Compound & Space group & System & Theory & Remark & Result \\
\hline
Nd2MnN2 & I4/mmm & double counting: following, bands: r2scan, kelvin: 600 & r2SCAN+DMFT at 600 K, paramagnetic, with an assumed rate for phonons & - & paramagnet's resistivity at 600 K by DMFT 147 μΩ cm; paramagnet's Seebeck coefficient at 600 K by DMFT 16 μV/K \\
FeTe & P6$_{3}$/mmc, no. 194 & j: 1.2, double counting: fixed, bands: r2scan, kelvin: 600 & r2SCAN+DMFT at 600 K with J = 1.2 eV and a fixed double counting, paramagnetic, with an assumed rate for phonons & - & paramagnet's resistivity at 600 K by DMFT 166 μΩ cm; paramagnet's Seebeck coefficient at 600 K by DMFT 0.0 μV/K \\
nine-layer rhombohedral BaO$_{3}$Ru & - & double counting: fixed, bands: r2scan, kelvin: 600 & r2SCAN+DMFT at 600 K with a fixed double counting, paramagnetic, with an assumed rate for phonons & with mostly assumed scattering & paramagnet's resistivity at 600 K by DMFT 376 μΩ cm \\